According to HSE06 on r2SCAN geometries, an In atom (with a share of the trapped electrons; neighbours O at 2.08, 2.20 and 2.32 Å; nearest metal Zn at 2.61 Å; 1.65 Å from the defect) at an O vacancy (charge 0; the missing O was bonded to 2 In and 2 Zn; nearest metals Zn at 1.6 Å, In at 1.7 Å, In at 2.4 Å, Zn at 2.4 Å and Zn at 3.7 Å) in amorphous 2:1:3 indium-gallium-zinc oxide (remark: such values missed their lab check, which had only other elements; a learned potential made the glass) has a ¹¹⁵In quadrupolar coupling constant C_Q of -472 MHz and an asymmetry parameter η of the electric field gradient tensor of 0.28.